Calculated properties

Compound & Symmetry & Case & Method & Remark & Result \\
\hline
amorphous Ga-Zn oxide (Ga:Zn = 1:1) & - & Zn atom (bonded to 4 O; 3.24 Å from the defect) at an O vacancy holding one H (charge -1; as H on metal; the missing O was bonded to 1 Ga and 3 Zn; nearest metals Ga at 1.8 Å, Zn at 2.6 Å, Zn at 2.6 Å, Zn at 2.7 Å and Ga at 2.8 Å) & r2SCAN & such values missed their lab check; a learned potential made the glass; metals trap two of the electrons; includes a lasting rearrangement of the glass; the sign means little, as η is near 1 & C_Q (e²qQ/h) of ⁶⁷Zn -15.4 MHz; η (EFG) 0.96 \\
hexagonal molybdenum monocarbide & P$\bar{6}$m2, no. 187 & vacancy-mediated migration of Be, C-site substitutional–vacancy pair, vacancy also on the C site & PBEsol on r2SCAN geometries & not checked against measurements; activation energies built on it missed their lab check & in-plane migration barrier, (001) plane 2.29 eV; E$_{m}$ (3D), upper bound 4.42 eV; energy of the highest solute–vacancy exchange transition state above the lowest-energy solute–vacancy pair 0.81 eV \\
HZO & Pc, no. 7 & Sc–vacancy defect pair (Sc$_{Hf}$–V$_{O}$), polar orthorhombic phase, Hf and Zr in alternate (001) planes, charge +2, spin 1/2, on the O site with 2 Hf and 1 Zr at a mean 2.11 Å, about C1 symmetry, nucleus: O with 2 Zr at 2.02 to 2.30 Å and 1 Hf at 2.11 Å, 2.54 Å from the atom with the most spin & HSE06 & the sign means little, as η is near 1 & quadrupolar coupling constant χ of oxygen-17 2.13 MHz; quadrupole asymmetry parameter 0.95 \\
amorphous Ga-Zn oxide (Ga:Zn = 5:1) & - & Ga atom (bonded to 5 O; 3.51 Å from the defect) at an O vacancy (charge 0; the missing O was bonded to 3 Ga; nearest metals Ga at 1.5 Å, Ga at 1.6 Å, Ga at 2.3 Å, Ga at 3.4 Å and Ga at 3.4 Å) & r2SCAN & such values missed their lab check; a learned potential made the glass & ⁷¹Ga quadrupole coupling constant (C_Q) 12.8 MHz; η (EFG) 0.58 \\
amorphous ternary oxide containing indium and zinc in a mole ratio of 5 to 1 & - & Zn atom (neighbours O at 1.95, 1.96, 2.02 and 2.05 Å; nearest metal Zn at 3.10 Å), defect-free quenched configuration #7 & r2SCAN ΔSCF & not checked against measurements; a learned potential made the glass & Zn 2p core-level shift (CLS) from the mean Zn binding energy in the pristine film 0.02 eV \\
pre-reactive complex in the gas-phase reaction of NbI$_{5}$ with CH$_{3}$CH(CH$_{3}$)OH forming Nb(CH$_{3}$CH(CH$_{3}$)O)I4 and HI & - & spin multiplicity 1 & ωB97M-V//ωB97X-D3(BJ) & not checked against measurements & 298 K enthalpy referenced to the isolated reactants -79.7 kJ mol⁻¹ \\
Ni_Co at the Si-terminated CoSi$_{2}$(111)/β-Si$_{3}$N$_{4}$(0001) coincidence interface & - & solute coverage 1 atom per 0.49 nm², 4:1 coincidence cell, 0° rotation, Si$_{3}$N$_{4}$ strained -1.2% and -1.2% & RPBE & the same calculation in r2SCAN missed its lab check; an idealized interface, with no sites tried inside the Si3N4; depends on the coverage, as the cell is narrow; the fracture surfaces are metastable & Rice-Wang strengthening energy per solute atom (positive = strengthening, negative = embrittling), solute remaining on the CoSi$_{2}$ surface -0.03 eV \\
hydroxylated α-Al$_{2}$O$_{3}$(0001) (15.3 bridging OH nm⁻²) & - & reaction O-H* + SiBr4 → O-SiBr3* + HBr (first ligand exchange), cell area 1.37 nm² & transition-state theory on rev-vdW-DF2//r2SCAN+rVV10 & r2SCAN+rVV10 missed its lab check on barriers & log10 of the reaction rate per free site (s⁻¹) from the gas phase at 1 Torr and 100 °C -5.5; log10 of the reaction rate per free site (s⁻¹) from the gas phase at 1 Torr and 200 °C -4.1; log10 of the reaction rate per free site (s⁻¹) from the gas phase at 1 Torr and 300 °C -3.2; log10 of the reaction rate per free site (s⁻¹) from the gas phase at 1 Torr and 400 °C -2.6; log10 of the first-order rate constant in s⁻¹ for barrier crossing from the adsorbed state at 100 °C 0.6; log10 of the first-order rate constant in s⁻¹ for barrier crossing from the adsorbed state at 200 °C 3.1 \\
second intermediate of In-As bond breaking in the aqueous etching of InAs by HF (modeled with the In(OH)$_{2}$(H$_{2}$O)-AsH$_{2}$ cluster) & - & 4 further explicit waters, etchant at 1 mol/L, a path on which the metal first binds the new group; at this point: with the bond whole and a new group other than water on the metal & B3LYP-D4/C-PCM & - & internuclear distance of the scissile In–As bond to the leaving group 2.804 angstrom; length of the new In-F bond 2.086 angstrom; new bond–leaving group bond angle 176 deg \\
ferroelectric o-phase (Pca21) ZrO$_{2}$ (001) layer between two grounded Mo (110) contacts & - & 8 cation planes thick, bcc Mo strained to fit the film, abrupt single-domain model, polarization counted from cubic fluorite, with 1/2 O removed and 1/2 N added for each outermost cation at its top interface, polarized away from the top interface & RPBE on r2SCAN+rVV10 geometries & the same calculation in HSE06 missed its lab check & electron barrier height for polarization directed away from the interface 1.12 eV; n-type Schottky barrier with polarisation pointing towards the interface 1.20 eV; p-type SBH (polarization away from the interface) 2.82 eV; p-type Schottky barrier with polarisation pointing towards the interface 2.74 eV \\
Au_ad on free-standing ML WSi$_{2}$N$_{4}$ & - & - & r2SCAN+rVV10+SOC & such values missed their lab check & trap level E$_{t}$ − E$_{v}$ (0/1+) -0.35 eV; trap depth E$_{c}$ − E$_{t}$ (0/1+) 2.58 eV; charge-state transition energy E(+1/0) on the absolute vacuum scale -5.57 eV; trap level E$_{t}$ − E$_{v}$ (1-/0) 0.91 eV; trap depth E$_{c}$ − E$_{t}$ (1-/0) 1.32 eV; charge-state transition energy E(0/-1) on the absolute vacuum scale -4.31 eV \\
m-hafnium dioxide & - & Al–Y defect pair (Al$_{Hf}$–Y$_{Hf}$), charge -2, atom: Al with 6 O at 1.86 to 2.12 Å, part of the defect & r2SCAN & - & Al Bader charge q (ground state) 2.52 e \\
amorphous InGaZnO$_{4}$ quenched at 3 K/ps & - & Zn atom (bonded to 4 O; 2.86 Å from the defect) at interstitial H (charge +1; as a hydroxyl; nearest metals Ga at 2.3 Å, Ga at 2.6 Å, In at 2.8 Å, Zn at 2.9 Å and In at 3.0 Å) & LAK on r2SCAN geometries & such values missed their lab check; a learned potential made the glass; includes a lasting rearrangement of the glass & C_Q (e²qQ/h) of ⁶⁷Zn 34.9 MHz \\
cubic hafnium monocarbide & Fm$\bar{3}$m, no. 225 & [111] tensile deformation with full transverse and shear relaxation & r2SCAN & - & ΔV/V$_{0}$ at 15% tensile strain 10.4 % \\
the gas-phase ion-pair formation e⁻ + Mo(CO)5(NMe3) → Mo(CO)4(NMe3)⁻ + CO⁺ + e⁻ & - & - & r2SCAN-D4//ωB97X-D3(BJ) & not checked against measurements & thermodynamic threshold (T = 0 K) 14.16 eV \\
bare Re(0001) & - & ordered monolayer of the phosphonic acid C8H19O3P (R-PO(OH)2 → RPO3H* + ½ H2, R = octyl), 3.81 molecules per nm², 1 per cell & rev-vdW-DF2 & this kind of calculation missed its lab check & SAM thickness (uncoated surface's top atom to molecules' top atom, H atoms excluded) 9.9 angstrom \\